DFT results

interstitial carbon just below the Al/Ru-terminated (110) surface of RuAl, 1.3 × 10¹⁴ C atoms/cm², most stable position down to a depth of 2.15 Å | BEEF-vdW on rescaled rev-vdW-DF2 geometries (remark: the same calculation in rev-vdW-DF2 missed its lab check on pure metals) | E_abs (C reference: CH4(g) − 2 H2(g), exothermic if < 0): 2.13 eV | energy difference ΔE with respect to C at the surface adsorption site: 0.76 eV
Si(100)-(2×1), with one OH and one H on each dimer, and every OH on the same side of the row, band of the Mo-Cl stretch of Cl bonded to Mo (mixed with the skeletal bend at Mo bonded to Cl and three O; one mode per cell) at the reacting site before the step O-H* + O-MoO2Cl* → (O)2MoO2* + HCl (earlier: MoO2Cl2 binds at O-H and loses Cl as HCl), 1.2 nm² cell | DFT (PBEsol) (remark: another conformer than in r2SCAN+rVV10) | bond length averaged over the stretching bonds: 2.247 Å
CaMgSi2O6 with an amorphous structure, one triplet O2 molecule, lowest-energy site in one cell, centered 2.03 Å from the nearest atom of the pristine glass, shortest O–O contact 2.62 Å | r2SCAN+rVV10 (remark: not checked against measurements; a learned potential made the glass; bonds of the glass change; the search can miss sites where the gas takes an electron or reacts) | E(host + dissolved gas) − E(host) − E(free gas): 0.29 eV | E_sol(with ZPE) − E_sol(without ZPE): 0.05 eV
low-cristobalite SiO2(101) with 4.9 single silanol groups per square nanometre, reaction O-Ge(OEt)3* + Sb(SiMe3)3 → O-Ge(OEt)2(Sb(SiMe3)2)* + SiMe3(OEt) (ligand swap with a co-reactant; following O-H* + Ge(OEt)4 → O-Ge(OEt)3* + EtOH; the grafted Ge is bonded to one O of the surface), cell cross-section 1.63 nm² parallel to the surface | RPBE//r2SCAN+rVV10 (remark: not checked against measurements) | surface reaction barrier from the adsorbed reactant, E_act: 1.27 eV | saddle-point energy relative to the separated reactants: 2.08 eV | reverse barrier from the adsorbed products: 2.48 eV | ΔE‡_overall, largest rise from any state to a subsequent one, desorption step included: 2.08 eV
antimonselite (Sb2Se3), Sn-on-Se substitution (Sn_Se), 4c Wyckoff site, 3 Sb neighbors, mean distance 2.87 Å | HSE06 hybrid DFT (remark: a further charge may be stable; a charge may not be stable; a lower state may be missing) | minimum stable charge state: -2 e
solution-phase reaction HCl + TiF3(NH2) → NH3 + TiF3Cl (solvent: water), pure water as a continuum only, non-dissociated solutes at 1 mol/L | PBE0-D3(BJ)/SMD//B3LYP-D4 (remark: checked against only a few measurements) | ΔG of reaction (25 °C): -54.8 kJ mol⁻¹
Hf2Si2O5N2 with an amorphous structure, reaction Si-O + NH3 → Si-NH2 + H-O of one molecule with one Si-O bond, at one 1.61 Å bond picked for a low product, with the attacked Si bonded to 3 O and 1 N, and the leaving O to 1 Si and 1 Hf at an angle of 97° to the bond | r2SCAN on r2SCAN+rVV10 geometries (remark: barely checked against measurements; a learned potential made the glass; probably about 0.2 eV too low, to judge by coupled cluster on molecules; the search is unsure in glasses with a metal; the highest of 2 saddles) | energy of the activated complex relative to the free gas and the bare glass: 1.49 eV
reaction Ti(C6H6)2(g) + 2 SiCl4(g) + 7 H2(g) → TiSi2(s) + C6H6(g) + 3 C2H4(g) + 8 HCl(g) | ωB97M-V with measured sublimation enthalpies and rev-vdW-DF2's formation energy of the solid (remark: this method missed its lab check) | ΔHr at 298 K: 4.33 eV